Zn4SSe3 (R3m, #160) was studied in r2SCAN, where its calculated VBM–CBM gap equals 1.91 eV.
Hf2SnN (P63/mmc) (on the lattice of Ti2SnN) was studied in HSE12s, where its calculated VBM–CBM gap equals 0.00 eV.